{"formula": "GeO8SiU2", "sg": "I-4, tetragonal", "xc": "MACE-MPA-0 (machine-learned potential)", "G_VRH [GPa]": 64.02, "Young's modulus (Voigt–Reuss–Hill average) [GPa]": 172.4, "maximum phonon frequency at Γ (simulation cell) [cm-1]": 770.4, "ΔE_mix vs. I41/a UGeO4 and I41/a USiO4 [meV per atom]": 4.401, "Poisson's ratio (Hill)": 0.347, "longitudinal sound speed in the polycrystalline material [km/s]": 5.771}